Simulation summary

trigonal NbTaSi3C5 (P3m1, no. 156), at 3 GPa / DFT (r2SCAN) / cell volume per atom 11.8 Å3/atom
trigonal Ta3NaK2O9 (P-3m1, no. 164) / r²SCAN+D3(BJ)-ATM / cell volume per atom 12.5 Å3/atom
tetragonal PdRuYSi2 (I-4m2, no. 119) / DFT (r2SCAN) / phonon contribution to the basal-plane electrical resistivity at 300 K 29.42 μΩ·cm / phonon-induced electrical resistivity in the c direction at 300 K 14.55 μΩ·cm / electron-phonon coupling strength λ 0.376 / average distance an electron travels between collisions at 300 K 8.197 nm
orthorhombic VTa5 (Cmmm, no. 65), +0.75% biaxial strain in the (010) plane / SevenNet-l3i5 (machine-learned potential) (remark: without LO-TO splitting) / highest-frequency Γ mode without LO–TO splitting 209 cm-1